First-principles data

Crystal & System & Method & Remark & Result \\
\hline
gas-phase protolysis Ni(acac)2 + HCl → Ni(acac)Cl + Hacac & Hacac: acetylacetone (enol), acac: acetylacetonate & PBE0-D3(BJ)//ωB97X-D3(BJ) (ωB97X-V for some structures) & the same calculation in ωB97M-V missed its lab check on activation energies; the saddle lies below the separated products; a ground state's spin is unsure & ΔH‡(298 K) relative to separated reactants on the triplet surface -20.5 kJ mol⁻¹ \\
gas-phase reaction Al(OMe)3 → AlH(OMe)2 + HCHO & - & ωB97M-V//PBE0-D3(BJ) & not checked against measurements; the saddle lies below the separated products & ΔH‡ (298 K), one step 196.0 kJ mol⁻¹; one-step Gibbs energy of the transition state relative to the reactants at 298 K and 1 bar 194 kJ mol⁻¹; one-step Gibbs energy of the transition state relative to the reactants at 500 K and 1 bar 193 kJ mol⁻¹; one-step Gibbs energy of the transition state relative to the reactants at 700 K and 1 bar 191 kJ mol⁻¹ \\
gas-phase reaction P(OMe)3 → PH(OMe)2 + HCHO & - & PBE0-D3(BJ) & not checked against measurements & ΔH‡ (298 K), one step 256.1 kJ mol⁻¹; entropy of activation at 298 K and 1 bar (one step) -17 J/(mol K) \\
gas-phase oxidative-addition pathway from IrCl(CO)$_2$ + H$_2$O to IrH(OH)Cl(CO)$_2$ & - & PW6B95-D3(BJ)//ωB97X-D3(BJ) & the same calculation in ωB97M-V missed its lab check on activation energies & ΔH‡(298 K) relative to separated reactants on the singlet surface 37.4 kJ mol⁻¹ \\
gas-phase ligand exchange SiH2I2 + SiH2Cl2 → SiH2ClI + SiH2ClI & - & ωB97M-V//ωB97X-D3(BJ) & not checked against measurements & ΔH‡(298 K) relative to separated reactants on the singlet surface 145.6 kJ mol⁻¹ \\
the gas-phase silylation TiF4 + Si2Cl6 → Ti(SiCl3)F3 + SiCl3F & - & r²SCAN-D4//ωB97X-D3(BJ) & not checked against measurements; a far lower saddle may exist & ΔH‡(298 K) relative to separated reactants on the singlet surface 183.1 kJ mol⁻¹ \\
the gas-phase oxidative addition RhCl(PF3)2 + SiH2Cl2 → Rh(SiH2Cl)Cl2(PF3)2 & - & PW6B95-D3(BJ)//ωB97X-D3(BJ) & the same calculation in ωB97M-V missed its lab check on activation energies & ΔH‡(298 K) relative to separated reactants on the singlet surface -42.4 kJ mol⁻¹ \\
gas-phase reaction La(NMe2)3 + NH3 → La(NH2)(NMe2)2 + HNMe2 & - & r²SCAN-D4//PBE0-D3(BJ) & not checked against measurements; the saddle lies below the separated products; the reactants first form a complex; the barrier from the reactants' complex may be much higher & apparent enthalpy barrier of the single step at 298 K, relative to infinitely separated reactants -41.1 kJ mol⁻¹ \\
the gas-phase ligand exchange GeH4 + SiH2Cl2 → GeH3Cl + SiH3Cl & - & PW6B95-D3(BJ)//ωB97X-D3(BJ) & not checked against measurements & ΔH‡(298 K) relative to separated reactants on the singlet surface 173.9 kJ mol⁻¹ \\
gas-phase reaction Al(CH3O)(CH3)2 → AlH(CH3)2 + HCHO & - & r²SCAN-D4//PBE0-D3(BJ) & the same calculation in ωB97M-V missed its lab check on main-group barriers; the saddle lies below the separated products & enthalpy of activation at 298 K for a single step 183.5 kJ mol⁻¹ \\
gas-phase reaction MoO2Br2 + cyclo[OSiH2OSiH2OSiH2OSiH2] → MoO2(OSiH2OSiH2OSiH2OSiH2Br)Br & second reactant: a molecular model of a siloxane ring of four Si; surface modeled: silica & PW6B95-D3(BJ)//ωB97X-D3(BJ) & not checked against measurements & ΔH‡(298 K) relative to separated reactants on the singlet surface 81.0 kJ mol⁻¹ \\
gas-phase reaction Hf(CH3)2Cp2 + SiF(OH)(OSiH3)2 → Hf(OSiF(OSiH3)2)(CH3)Cp2 + CH4 & second reactant: a molecular model of a silanol beside a fluoride; surface modeled: silica & PBE0-D3(BJ)//ωB97X-D3(BJ) & not checked against measurements & ΔH‡(298 K) relative to separated reactants on the singlet surface -2.1 kJ mol⁻¹ \\